Calculations on a sheet of Al2TeSe with r²SCAN (remark: doubtful) yield an ionization potential of 5.6 eV.
Calculations on the (0 1 0) surface of monoclinic Al1 In1 N4 Sc2 [Cm, no. 8] (4.7 Å film) with r²SCAN+D3(BJ)-ATM yield an ionization potential of 4.2 eV.
Calculations on a sheet of Sb2S3 [R-3m] (3 layers) with HSEsol yield an ionization potential of 5.9 eV.
Calculations on the (11-20) surface of trigonal Cd1 O2 Zn1 [P3m1, no. 156] (6.9 Å film) with HSE03 yield an ionization potential of 6.7 eV.